- HfS$_{2}$/MoTeSe bilayer: r2SCAN+rVV10 E$_{b}$ 15.7 meV/Å², van der Waals gap 3.38 Å, interfacial dipole step ΔV 0.0587 eV
- MoSe$_{2}$/PtSSe bilayer: r2SCAN+rVV10 E$_{b}$ 16.0 meV/Å², van der Waals gap 3.52 Å, interfacial dipole step ΔV -0.0445 eV
- MoSe$_{2}$/MoTe$_{2}$ bilayer: r2SCAN+rVV10 E$_{b}$ 17.3 meV/Å², van der Waals gap 3.70 Å, interfacial dipole step ΔV 0.0883 eV
- MoTe$_{2}$/PdS$_{2}$ bilayer: r2SCAN+rVV10 E$_{b}$ 16.8 meV/Å², van der Waals gap 3.46 Å, interfacial dipole step ΔV -0.0488 eV